Computed values

## MnSnO3 (R3c), (0001) in-plane biaxial strain of -4.5%, no out-of-plane cell relaxation
DFT (PBEsol) results
remark: doubtful
near-Fermi-level density of states (DOS, window half-width ≈ 0.2 eV): 0.088 states/eV per atom

## Hf2TiC2O (I4/mmm), fixed Hf2TiN2O cell
rev-vdW-DF2+U results
near-Fermi-level density of states (DOS, window half-width ≈ 0.2 eV): 0.293 states/eV per atom

## Mo2NbN3 (P-6), +1.5% [0001] uniaxial strain, lateral dimensions fixed
revTPSS results
near-Fermi-level density of states (DOS, window half-width ≈ 0.2 eV): 0.811 states/eV per atom

## Ti2VCN2 (P-3m1), uniaxial strain ε = +1.6% along [0001]
optB88-vdW results
remark: doubtful
near-Fermi-level density of states (DOS, window half-width ≈ 0.2 eV): 0.496 states/eV per atom

## ZrMoCN (P3m1)
r2SCAN meta-GGA results
near-Fermi-level density of states (DOS, window half-width ≈ 0.2 eV): 0.361 states/eV per atom
mean Fermi velocity ⟨vF⟩: 3.830 10⁵ m/s

## Mg2Sn3O5 (R3m), on the lattice of Mg2Zn3O5
DFT (PBE) results
near-Fermi-level density of states (DOS, window half-width ≈ 0.2 eV): 0.317 states/eV per atom

## TiVSi4 (Amm2), -2.4% biaxial strain in the (010) plane
vdW-DF-cx results
remark: doubtful: the k-mesh, or the interpolation on it, may be too coarse
near-Fermi-level density of states (DOS, window half-width ≈ 0.2 eV): 0.517 states/eV per atom

## Al2Cu (P-3m1), biaxial ε∥ = +4.5%, (11-20) plane
WC results
near-Fermi-level density of states (DOS, window half-width ≈ 0.2 eV): 0.267 states/eV per atom
mean Fermi velocity ⟨vF⟩: 10.42 10⁵ m/s

## NbW2Ge6 (C222)
DFT (PBEsol) results
near-Fermi-level density of states (DOS, window half-width ≈ 0.2 eV): 0.339 states/eV per atom

## NiZnSn2 (P-3m1), pressurized to 5 GPa
r2SCAN meta-GGA results
near-Fermi-level density of states (DOS, window half-width ≈ 0.2 eV): 0.350 states/eV per atom
mean Fermi velocity ⟨vF⟩: 9.568 10⁵ m/s

## TiNbGe2 (Cmmm), pressurized to 7.5 GPa
DFT (PBE) results
near-Fermi-level density of states (DOS, window half-width ≈ 0.2 eV): 0.514 states/eV per atom
mean Fermi velocity ⟨vF⟩: 4.259 10⁵ m/s

## WReS4 (P-6m2)
r2SCAN meta-GGA results
near-Fermi-level density of states (DOS, window half-width ≈ 0.2 eV): 0.368 states/eV per atom
near-EF spin polarization: 74.81 %
largest single-site spin moment (m_max): 0.840 μB

## ordered Nb0.5Ta0.5C (P4/mmm)
DFT (PBE) results
near-Fermi-level density of states (DOS, window half-width ≈ 0.2 eV): 0.335 states/eV per atom
mean Fermi velocity ⟨vF⟩: 8.666 10⁵ m/s

## FeCo2Ni (Pmm2)
DFT (PBEsol) results
near-Fermi-level density of states (DOS, window half-width ≈ 0.2 eV): 0.945 states/eV per atom
mean Fermi velocity ⟨vF⟩: 2.574 10⁵ m/s
near-EF spin polarization: -57.95 %
largest single-site spin moment (m_max): 2.378 μB

## Sr2TiCrO6 (P4/mmm)
RPBE results
near-Fermi-level density of states (DOS, window half-width ≈ 0.2 eV): 0.321 states/eV per atom
near-EF spin polarization: 99.99 %
largest single-site spin moment (m_max): 1.829 μB

## Ti2AgCu (P4mm), +1.12% shear strain between [001] and [100]
DFT (PBEsol) results
near-Fermi-level density of states (DOS, window half-width ≈ 0.2 eV): 0.583 states/eV per atom
mean Fermi velocity ⟨vF⟩: 3.714 10⁵ m/s
strain energy per atom: 0.566 meV per atom
shear stress: 1.055 GPa

## Ru (Fm-3m)
DFT (PBEsol) results
near-Fermi-level density of states (DOS, window half-width ≈ 0.2 eV): 1.036 states/eV per atom
mean Fermi velocity ⟨vF⟩: 6.998 10⁵ m/s
GH: 206.7 GPa
Young's modulus (Voigt–Reuss–Hill average): 517.8 GPa
C11: 529.5 GPa
C12: 257.8 GPa
experimental value: Ru (hcp, P63/mmc): shear modulus = 171 GPa (298 K, approximate), Young's modulus = 422 GPa

## Pt2Cu3Al5 (P4/mmm), biaxial ε∥ = -0.75%, (001) plane
r2SCAN meta-GGA results
remark: doubtful
near-Fermi-level density of states (DOS, window half-width ≈ 0.2 eV): 0.243 states/eV per atom

## CsCl-type TiCo
WC results
remark: doubtful: the cell isn't fully relaxed
near-Fermi-level density of states (DOS, window half-width ≈ 0.2 eV): 1.402 states/eV per atom
mean Fermi velocity ⟨vF⟩: 3.097 10⁵ m/s
largest single-site spin moment (m_max): 0.000 μB

## CeCuZn (Imm2)
DFT-LDA results
near-Fermi-level density of states (DOS, window half-width ≈ 0.2 eV): 2.101 states/eV per atom
near-EF spin polarization: 44.52 %
largest single-site spin moment (m_max): 0.394 μB

## Zr3N2 (R-3m)
DFT (PBEsol) results
near-Fermi-level density of states (DOS, window half-width ≈ 0.2 eV): 0.535 states/eV per atom

## AgCu4NiSn2 (Pm), biaxial ε∥ = +0.8%, (010) plane
r2SCAN meta-GGA results
near-Fermi-level density of states (DOS, window half-width ≈ 0.2 eV): 0.331 states/eV per atom
strain energy per atom: 0.656 meV per atom
avg. in-plane stress (+ = tension): 1.138 GPa

## NbWAl6 (P4/mmm), pressurized to 4 GPa
DFT (PBEsol) results
near-Fermi-level density of states (DOS, window half-width ≈ 0.2 eV): 0.439 states/eV per atom

## SrCdO2 (P4/mmm), fixed SrFeO2 cell
DFT (PBEsol) results
near-Fermi-level density of states (DOS, window half-width ≈ 0.2 eV): 0.160 states/eV per atom
mean Fermi velocity ⟨vF⟩: 6.889 10⁵ m/s
GH: 76.99 GPa
Young's modulus (Voigt–Reuss–Hill average): 207.0 GPa
C11: 670.7 GPa
C12: 250.9 GPa